[GGA-PBE] W2MoTe2SSe3, sheet, under an in-plane biaxial strain of +1.5%: mean nearest-neighbour distance = 2.554 Å, vertical distance between the top and bottom atoms = 3.854 Å, shortest Se nearest-neighbour distance = 2.548 Å, maximum first-shell Se–neighbour separation r_max = 2.571 Å
[GGA-PBEsol] AlBN2 in P3m1, trigonal, +2.4% axial strain along [0001] at fixed cross-section: mean nearest-neighbour distance = 1.657 Å, shortest B nearest-neighbour distance = 1.539 Å, maximum first-shell B–neighbour separation r_max = 1.539 Å
[r²SCAN] PbSiCSn in P3m1, trigonal, cell parameters taken from GeSiCSn: mean nearest-neighbour distance = 2.167 Å, ⟨d⟩ from the Pb site to its 4 NNs = 2.549 Å
[GGA-PBE] RuCoNi2Al4 in R-3m, rhombohedral, ε_biax = +1.6% in the (0001) plane, all other strains zero: mean nearest-neighbour distance = 2.504 Å, shortest Ru nearest-neighbour distance = 2.570 Å, maximum first-shell Ru–neighbour separation r_max = 2.573 Å
[DFT-LDA] SnSi11 in R3, rhombohedral, cell parameters taken from GeSi11: mean nearest-neighbour distance = 2.322 Å, ⟨d⟩ from the Sn site to its 4 NNs = 2.503 Å
[GGA-PBE] ZrSeTe, sheet, under an in-plane biaxial strain of -2%: mean nearest-neighbour distance = 2.755 Å, vertical distance between the top and bottom atoms = 3.448 Å, shortest Zr nearest-neighbour distance = 2.673 Å, maximum first-shell Zr–neighbour separation r_max = 2.918 Å
[GGA-PBE] CaMn2As2 in P-3m1, trigonal, ε_biax = +2% in the (0001) plane, all other strains zero: mean nearest-neighbour distance = 2.577 Å, shortest Ca nearest-neighbour distance = 3.061 Å, maximum first-shell Ca–neighbour separation r_max = 3.061 Å
[DFT-LDA] RhCu3Al8 in C2, monoclinic, ε_biax = +2.4% in the (001) plane, all other strains zero: mean nearest-neighbour distance = 2.503 Å, shortest Al nearest-neighbour distance = 2.542 Å, maximum first-shell Al–neighbour separation r_max = 3.295 Å